Simulation summary

When CaNiRhGe2 (#119) is calculated with r2SCAN, the Fermi-level density of states is 0.55 per eV per atom.